crystal; system; functional; remark; average number of molecule–surface bonds [per molecule]; adsorbate–surface S–Ti bond length [Å]
bare anatase TiO2(101); ordered monolayer of the thiol C7H8S (R-SH → RS* + H*, R = benzyl, H* on a surface anion), 2.58 molecules per nm², 1 per cell; rev-vdW-DF2; protons moved, so the layer isn't quite the equation's product; 1; 2.73